Within B2GP-PLYP-D3(BJ)//ωB97X-D3(BJ), the gas-phase dissociation SiMe2(NH2) → SiMe2 + NH2 (remark: not checked against measurements) is found to have an energy required to break the bond at T = 0 K of 3.47 eV.
gaseous HfCl(OMe) (name: chloro(methoxo)hafnium) was studied in binary-encounter-Bethe (BEB) theory on Hartree-Fock orbitals with an ωB97M-V threshold (remark: not checked against measurements; Hartree-Fock's electronic state may differ from DFT's; the spin-orbit correction may lower a closed shell slightly too much), where its total EI cross section (50 eV) equals 11.7 Å², its total EI cross section (70 eV) equals 12.2 Å², its total EI cross section (100 eV) equals 11.7 Å², its total EI cross section (200 eV) equals 9.19 Å², its total EI cross section (500 eV) equals 5.38 Å² and its total EI cross section (1000 eV) equals 3.26 Å².